Simulation summary

TiHf3S5Se3, neutral Hf vacancy (site 2 of 3) in a sheet, 36-atom supercell, elemental reference states / PET-OMat-S (machine-learned potential) / defect formation enthalpy ΔHf 6.72 eV
Ag2RhCl6 [R-3], neutral Cl vacancy, 36-atom cell, from the pure elements / HSE06+D3(BJ) (remark: doubtful: it includes the strain energy of another functional's geometry) / defect formation enthalpy ΔHf 0.69 eV
Ir10NbZr [#12] / DFT (r2SCAN) / S-wave velocity of the polycrystalline material 3.143 km/s / θD from elastic constants 422.4 K
Ni3Ir3Zr2 [#47], Cu atom occupying a Ni lattice site (next to 6 Ir, 2 Ni and 4 Zr), 1 out of 12 / DFT (r2SCAN) / a-axis lattice constant 3.879 angstrom / lattice constant b 3.898 angstrom / c lattice constant 7.586 angstrom / mean distance between the dopant and its 12 nearest neighbours 2.741 angstrom / relative change in volume per atom 0.285 %